Simulation summary

According to r²SCAN, an In atom (bonded to 6 O; 3.91 Å from the defect) at an O vacancy holding two H (charge 0; as two H on metals; the missing O was bonded to 2 Ga and 1 Zn; nearest metals Ga at 1.8 Å, Ga at 2.4 Å, Zn at 2.6 Å, Ga at 3.0 Å and Ga at 3.6 Å) in amorphous multicomponent oxide with In, Ga and Zn cations in a mole ratio of 1:4:1 (remark: not checked against measurements; a learned potential made the glass; includes a lasting rearrangement of the glass; with the core hole its sign may differ) has an In 1s BE shift (initial state only) vs. mean In BE of the defect-free film of -0.16 eV and an initial-state indium 1s core-electron binding energy minus that of the same atom without the defect of -0.04 eV.

According to binary-encounter-Bethe (BEB) theory on Hartree-Fock orbitals with an ωB97M-V threshold, gaseous SiF2(OEt) (name: ethoxodifluorosilicon) (remark: this method missed its lab check) has a peak electron-impact total ionization cross section (TICS) of 10.4 Å².

According to B2GP-PLYP-D3(BJ)//ωB97X-D3(BJ), the gas-phase dissociative ionization e⁻ + In(NMe2) → In + NMe2⁺ (rearranged) + 2 e⁻ (remark: not checked against measurements) has an E_th (thermochemical, 0 K) of 8.29 eV.

According to r2SCAN ΔSCF on r2SCAN+rVV10 geometries, an O atom (bonded to C, and to Ta of the surface) of intact adsorbed CF3COOH on bare cubic TaN(100), distorted (coverage 0.65 per nm²) (remark: its lab check passed, but had no case like this; the thin slab distorts; the surface is metastable, as it has a lower form; the slab is probably too thin, so it may be 0.4 eV off) has a binding energy of the O 1s photoemission line (zero at the Fermi level, calibrated using one measured line) of 531.19 eV.

According to r²SCAN, an In atom (bonded to 6 O; 3.79 Å from the defect) at an O vacancy with one H 2.9 Å away (charge -1; as H on metal; the missing O was bonded to 2 In, 1 Ga and 1 Zn; the metals nearest to the vacant site are In at 1.4 Å, Ga at 1.7 Å, In at 2.5 Å, Zn at 2.5 Å and In at 3.6 Å) in amorphous multicomponent oxide with In, Ga and Zn cations in a mole ratio of 3:1:1 (remark: not checked against measurements; a learned potential made the glass; metals trap two of the electrons, and in HSE06 such forms are almost never as stable as charge +1; without the cell's charged background, about 0.2 eV higher per unit of positive charge; with the core hole its sign may differ) has an In 1s BE shift (initial state only) vs. mean In BE of the defect-free film of 0.45 eV and an initial-state indium 1s core-electron binding energy minus that of the same atom without the defect of 0.07 eV.

According to HSE06-D3(BJ)//r2SCAN+rVV10, the etch step (*Ge)2GeBr2 + F(g) → (*Ge)GeBr2F + *Ge• (F• breaking the Ge-Ge back bond; once the site has reacted with 1 Br2) on Ge(100)-(2×1), with one Br on each dimer atom (1.28 nm² cell) (remark: not checked against measurements; includes the strain of a crowded layer; its electronic state is in doubt; one ligand starts as a bridge to another atom; other bonds change too) has a reaction energy with the separated reactants as the zero of energy of -3.81 eV.

At the level of a mean-field microkinetic model on rev-vdW-DF2 (worse than guessing on published processes), thermal ALD of CoSi2 on Co/Si-terminated CoSi2(110) from Co(acac)3, then SiH2Cl2 (doses: 10 Pa for 2 s then 100 Pa for 10 s, with 5 s purges, acac: acetylacetonate) (remark: this model missed its lab check; the model has no sink for the precursor's carbon, so any that stays limits growth; some by-products' volatility is assumed; saturation is unsure, as dense layers rebuild the surface; no growth of CoSi2, with solid C favoured; that may be false, as this functional puts deposition too far uphill; not yet steady) shows a net Co growth per cycle at 100 °C of 0.0097 atoms/nm², a net Si growth per cycle at 100 °C of 0.019 atoms/nm², a net Co growth per cycle at 200 °C of 0.00 atoms/nm², a net Si growth per cycle at 200 °C of 0.00 atoms/nm², a net Co growth per cycle at 300 °C of 0.00 atoms/nm² and a net Si growth per cycle at 300 °C of 0.0077 atoms/nm².

According to ωB97X-D3(BJ), the gas-phase reaction MoH2Cp2 + cyclo[NHSiH2NHSiH2] → MoH(NHSiH2NHSiH3)Cp2 (second reactant: a molecular model of a silazane ring of two Si; surface modeled: silicon nitride) has a d(Mo–H) of the broken bond in the product of 4.41 Å, a Mayer bond order of the broken Mo-H bond in the product of 0.00, a r(Mo–N) for the bond formed in the product of 2.09 Å, a Mo–N Mayer bond order in the product (new bond) of 0.77, a r(Si–H) for the bond formed in the product of 1.48 Å and a Si–H Mayer bond order in the product (new bond) of 0.95.